Calculated properties

formula & space group & system & method & remark & result \\
\hline
ordered Sc0.5In0.25Ga0.25N & P2/m & - & DFT (r2SCAN) & - & average distance from the Ga site to its 6 nearest neighbors 2.213 Å \\
ordered Ni2Sn0.5Si0.5O4 & F-43m & at 8 GPa & DFT (r2SCAN) & without LO-TO splitting & highest phonon wavenumber at q = 0 (without LO–TO splitting) 805 1/cm \\
Nb2Ga3Pd3 intermetallic & C222 & - & DFT (r2SCAN) & - & density of electronic states g(E) within roughly 0.4 eV on either side of the Fermi level 0.711 states/eV per atom; maximum phonon frequency at Γ (simulation cell) 230.4 1/cm \\
SiH3Cl & Pmn21 & - & HSE06+D3 & without LO-TO splitting & highest phonon wavenumber at q = 0 (without LO–TO splitting) 2285 1/cm \\